{"formula": "ferroelectric orthorhombic hafnium oxide", "case": "hydrogen–aluminum complex (Hᵢ–Al(Hf)), charge -1, spin 1/2, about C1 symmetry, nucleus: Hf with 7 O at 2.04 to 2.26 Å, 3.22 Å from the atom with the most spin", "xc": "DD-PBE0 on HSE06 geometries", "remark": "hardly checked against measurements for such a metal; this charge is never the stable one; the electron may be partly the host's own; the orbital term is left out, and may be large; the isotropic part lacks core polarization", "A_iso(¹⁷⁷Hf) [MHz]": 1.81, "dipolar ¹⁷⁷Hf hyperfine coupling constant T (A∥ = a_iso + 2T) [MHz]": 8.24}
{"formula": "zircon-type hafnium silicate", "case": "yttrium–silicon complex (YHf–SiHf), charge 0, spin 1/2, about Cs symmetry, nucleus: Hf with 8 O at 2.11 to 2.29 Å, 4.64 Å from the atom with the most spin", "xc": "PBEsol on HSE06 geometries", "remark": "a lower, rearranged state exists; the isotropic part lacks core polarization", "A_iso(¹⁷⁷Hf) [MHz]": -1.47, "dipolar ¹⁷⁷Hf hyperfine coupling constant T (A∥ = a_iso + 2T) [MHz]": -0.05}